{"formula": "ZrTi3Ag4In4", "sg": "P-43m", "xc": "SG4", "incompressibility [GPa]": 100}
{"formula": "TiMo3CN3", "sg": "Pm-3m", "case": "on the lattice of TiNb3CN3", "xc": "LAK", "near-Fermi-level density of states (DOS, window half-width ≈ 0.2 eV) [states/eV per atom]": 0.685}